KTlC4 (space group P-3m1)
functional: r2SCAN+rVV10
heat of formation: -0.1 eV/atom

Hf$_7$O$_{10}$F$_8$ (space group Pc)
functional: a learned potential, on a structure that the potential relaxed and DFT didn't
volume after relaxation with a machine-learning interatomic potential instead of DFT: 12.36 Å³ per atom
energy of formation ΔE$_f$ from a machine-learned interatomic potential at the geometry optimized with that potential rather than DFT: -3.914 eV/atom
energy relative to competing phases from a machine-learning potential, on a geometry optimized with the potential but not with DFT: 50 meV per atom